DFT results

Task: estimate the revPBE+D3(BJ) result for SrCa2F6 in P-3m1.
Answer: formation energy per atom -3.93 eV/atom

Q: What does LDA give for Zr<sub>2</sub>AlC MAX phase in P6<sub>3</sub>/mmc?
A: The near-Fermi-level density of states (DOS, window half-width ≈ 0.2 eV) is 0.341 states/eV per atom.

Task: estimate the LDA result for In<sub>2</sub>CrO<sub>6</sub> in P-31m (under uniaxial strain of +3% in the [0001] direction, other dimensions fixed).
Answer: calculated bandgap 0.56 eV

Task: estimate the WC result for a two-dimensional (2D) nanosheet of ZrSSe (remark: doubtful).
Answer: valence band maximum below the vacuum level 5.76 eV